Computed values

Rb2TaCl6(111) surface in Fm-3m, slab thickness = 23.0 Å by LDA => N(E) within ~0.2 eV of EF 1.081 states/eV per atom